{"formula": "hydroxylated monoclinic HfO2(-111), with 2.3 terminal OH and 2.3 bridging OH per nm²", "case": "N atom (in C4H13N2OSn; bonded to 2 C and Sn) of the adsorbed product of the step O-Sn(NMe2)3* + H2O → O-Sn(NMe2)2(OH)* + HNMe2 (earlier: Sn(NMe2)4 binds at O-H and loses NMe2 as HNMe2), coverage 0.76 per nm²", "xc": "r2SCAN ΔSCF on r2SCAN+rVV10 geometries", "remark": "its lab check passed, but had no case like this; the product may have lower forms", "BE(N 1s) relative to E_vac of the surface prior to adsorption (single-line experimental calibration) [eV]": 403.25}